First-principles data

formula  symmetry  case  method  remark  result
carbon disulphide  P42/mnm  -  DFT (LDA)  -  computed bandgap energy 2.28 eV
Ag4Pt  R-3m  -  MACE-MPA-0 (machine-learned potential)  -  Voigt–Reuss–Hill shear modulus 35.35 GPa; E_VRH 95.71 GPa; C11 181.6 GPa; C12 86.75 GPa; C13 69.13 GPa; C33 170.3 GPa
CuAl3P2S2  P-4m2  -  DFT (r2SCAN)  -  cell volume per atom 19.4 Å³ per atom
La3Cu2Zn4  C2/m  -  DFT (PBEsol)  -  cell volume per atom 20.8 Å³ per atom
Pt3CuAl4  Pmmm  -  PET-OMat-S (machine-learned potential)  -  Voigt–Reuss–Hill shear modulus 44.42 GPa; E_VRH 122.1 GPa; polycrystalline Poisson's ratio ν (Hill average) 0.375; longitudinal wave velocity of the polycrystalline aggregate 4.507 km s⁻¹; speed of sound (shear waves, polycrystal) 2.018 km s⁻¹; Debye temperature derived from elastic moduli 278.6 K
Co3Ga  Immm  -  DFT (r2SCAN)  -  cell volume per atom 11.5 Å³ per atom
C14H12F4At2N2  P21/c  -  r2SCAN+D3(BJ)  -  computed smallest direct gap 3.221 eV
V6CrGe  R-3  -  PET-OMat-S (machine-learned potential)  -  cell volume per atom 13.3 Å³ per atom
BiGaTeO6  P312  -  DFT (PBEsol)  -  directionally averaged hole effective mass (harmonic mean) 0.618 m_0; Voigt–Reuss–Hill shear modulus 64.56 GPa; E_VRH 168.6 GPa; C11 263.7 GPa; C12 125.5 GPa
Ta3Co7MoAl  P3m1  -  HSEsol  -  computed bandgap energy 0.00 eV
ordered Na0.5Li0.5NbS2  P-3m1  -  PET-OMAD-S (machine-learned potential)  -  formation enthalpy -1.37 eV/atom
CaAl2  R-3m  -  hybrid DFT (HSE06)  -  computed bandgap energy 0.00 eV
Ca5BiPO2  Cm  -  HSEsol  -  strong optical absorption onset E_onset at 10 μm⁻¹ 2.500 eV; reflectance (589 nm) 27.05 %; refractive index at 589 nm 3.155; absorption index k at 589 nm 0.187; refractive index at 193 nm 1.482; absorption index k at 193 nm 1.599
zinc aluminate  Cmcm  -  DFT (PBEsol)  -  median photon energy of the optical transitions 11.25 eV
BeCuGaS3  Cc  -  DFT (r2SCAN)  doubtful  directionally averaged hole effective mass (harmonic mean) 0.812 m_0
MgTcF6  R-3  under 20 GPa  DFT (r2SCAN)  -  length of lattice vector c 13.29 angstrom; mass density 5.015 g/cm3; average distance from each atom to its closest neighbor 1.890 angstrom; minimum first-shell distance around Tc 1.905 angstrom; longest Tc–neighbour distance in the first coordination sphere 1.905 angstrom
W2RuPt  Pmmm  -  DFT (PBEsol)  -  speed of sound (shear waves, polycrystal) 2.967 km s⁻¹; Debye temperature derived from elastic moduli 400.9 K
MoNi7  Fm-3m  -  MS-PBEl  doubtful  cell volume per atom 11.1 Å³ per atom
Ti4C3Sb  R-3m  -  PET-OMAD-S (machine-learned potential)  -  C44 85.50 GPa; polycrystalline Poisson's ratio ν (Hill average) 0.264; longitudinal wave velocity of the polycrystalline aggregate 7.208 km s⁻¹; speed of sound (shear waves, polycrystal) 4.080 km s⁻¹; Debye temperature derived from elastic moduli 586.1 K
ordered Cu2Zn0.5Hg0.5SnSe3Te  Cm  ε = +3% along [010], all other strain components zero  DFT (r2SCAN)  -  strain energy 5.804 meV per atom; stress along the uniaxial loading direction (positive for tension) 2.540 GPa
TiOsFeAl  F-43m  +1.2% biaxial strain in the (001) plane  DFT (PBEsol)  -  cell volume per atom 13.3 Å³ per atom
Ta2WCo9  R3m  (10-10) biaxial strain, ε = +1%  DFT (PBEsol)  -  cell volume per atom 11.5 Å³ per atom
Sr2ScRuO6  C2/m  -  DFT (PBEsol)  -  DOS near EF (about ±0.2 eV) 0.234 states/eV per atom; spin polarization ratio near the Fermi energy 43.70 %
ordered GaTe0.375Se0.625  P3m1  (0001) biaxial strain, ε = +4.5%  rev-vdW-DF2  -  strain energy 27.60 meV per atom; mean in-plane stress (negative in compression) 3.449 GPa